trigonal Zr3TiAs4 (#156) | MACE-MPA-0 (machine-learned potential) | formation energy from the elements: -1.09 eV per atom
tetragonal CaMg2InO (#123) | SevenNet-0 (machine-learned potential) | formation energy from the elements: -1.05 eV per atom
rhombohedral Pd3Tl2Se2 (#166) | HSE06 | formation energy from the elements: -0.47 eV per atom
tetragonal InAlPo2 (#140) | PBEsol | formation energy from the elements: -0.16 eV per atom
K2VBr6 (Fm-3m) | r²SCAN+D3(BJ)-ATM | formation energy from the elements: -1.60 eV per atom
RhSbSe4 (C2/m), sheet, 1 layer | PET-MAD-S 1.6+D3(BJ) (machine-learned potential) | formation energy from the elements: -0.29 eV per atom
orthorhombic Sr2Ir2Si5Ge (#38) | rMS-RPBEl (remark: doubtful: it includes the strain energy of another functional's geometry) | formation energy from the elements: -0.54 eV per atom
monoclinic MgHg4Se2S2Te (#5) | MS1 (remark: doubtful: it includes the strain energy of another functional's geometry) | formation energy from the elements: -0.44 eV per atom